According to OFR2, L21 ThAu$_2$In (remark: doubtful) has a density of states within about 0.2 eV of the Fermi level of 0.447 states/eV per atom and a mean Fermi velocity of 8.294 10⁵ m/s.

According to PBEsol, hexagonal TaNiSi(10$\bar{1}$0) in P$\bar{6}$2m, hexagonal (5.3 Å slab) has a computed band gap of 0.00 eV.

At the r2SCAN level, a neutral Sb-on-Pd antisite (4-fold site) in Ca2TiPd3Sb4 in P-4m2 (30-atom cell) shows a density of states within about 0.4 eV of the Fermi level of 0.421 states/eV per atom, a spin polarisation near the Fermi level of 6.16 %, a net spin moment of the cell of 0.319 μB and a largest spin moment on one atom of 0.211 μB.

According to PBEsol, monoclinic Rb$_2$CaSn$_2$Se$_4$ in C2/m, monoclinic has a bulk modulus of 23 GPa.

According to WC, rhombohedral Hf$_3$N(11$\bar{2}$0) in R$\bar{3}$c, rhombohedral (11.0 Å slab) has a work function of 3.31 eV.

At the HSE06 level, hexagonal TaW$_2$MoN$_4$(11$\bar{2}$0) in P$\bar{6}$m2, hexagonal (5.7 Å slab) (remark: doubtful: it includes the strain energy of another functional's geometry) shows a surface energy of 2.52 J/m².

At the HSE06 level, the (001) face of monoclinic silver(I) sulfite (Ag$_2$SO$_3$) in P2$_1$/c, monoclinic (4.7 Å slab) shows an ionization potential of 6.52 eV.

According to SevenNet-0 (machine-learned potential), cubic Fe$_{12}$Si$_3$Ge in Pm$\bar{3}$m, cubic has a transverse speed of sound in a polycrystal of 2.506 km/s and an elastic Debye temperature of 376.0 K.

At the r2SCAN level, a neutral Ge vacancy in Cu7Ge in Fm-3m (32-atom cell) shows a mean outward shift of the defect site's first shell of neighbours of -0.055 Å and a largest shift of a host atom of 0.055 Å.

At the r2SCAN level, the (010) surface of SrAgBiSe3 in P21/m (4.2 Å film) shows an electron affinity of 3.39 eV.

According to HSE12s, a neutral N interstitial in In3Ga2N5 in Cm (30-atom cell) (remark: doubtful: the moment doesn't fit the electron count, so bands are partly filled on this k-mesh) has a computed widest gap near the Fermi level of 0.745 eV, a computed gap between filled and empty levels of 0.000 eV, a net spin moment of the cell of 1.5 μB and a largest spin moment on one atom of 0.510 μB.

According to r2SCAN, B$_\text{Ge}$ in tetragonal zinc orthogermanate (Zn$_2$GeO$_4$) in I4$_1$/amd, tetragonal (substituted fraction x = 1/4) has a largest spin moment on one atom of 0.137 μB.